VZr2Hf2N5 in R-3m by r2SCAN (remark: not the ground state; doubtful) → N(E) within ~0.4 eV of E_F 0.450 states/eV per atom
Sc4C2SbTe in P-6m2 by PET-MAD-S 1.6 (machine-learned potential) → heat of formation -0.98 eV per atom
germanium diarsenide in Pbam, free-standing 2D crystal, N = 2 layers by HSE06+D3(BJ) → ionisation energy 5.26 eV
AlZn2Cu5, (100) slab, thickness ≈ 7 Å, indexed as {110} in the underlying tetragonal cell, Ga substituted for the outermost Al by HISS (remark: doubtful) → N(E) within ~0.2 eV of E_F 0.282 states/eV per atom
Sr2SbAsO6 in C2/m by PBEsol+D3 (remark: doubtful) → direction-averaged hole mass m_h (harmonic mean) 0.844 m_e
IrV2Ti in F-43m, point defect Nb_V (next to 4 Ti and 4 V), 1/16 substitution by r²SCAN+rVV10 → N(E) within ~0.4 eV of E_F 0.803 states/eV per atom
Pd7ZrAs2 in Fmmm, point defect Au_Pd (12-fold site), 1/21 substitution by r²SCAN+SOC (remark: doubtful: it includes the strain energy of another functional's geometry) → ΔE_sub 0.62 eV
CuLaO3 in Ama2, point defect Ba_La, 1/6 substitution by MACE-MPA-0 (machine-learned potential) → ΔE_sub 3.99 eV